DFT results

compound	space group	system	method	net magnetic moment [μB per atom]
Ti6SnTe2	P-62m	-	PBEsol+SOC	0.1
CoPtCu	P4/nmm	-	r2SCAN-L	0.7
RhNiCu$_2$	Pmm2	-	optPBE-vdW	0.3
CoMn$_8$	I4/mmm	cell parameters taken from CoNi$_8$	HISS	3.6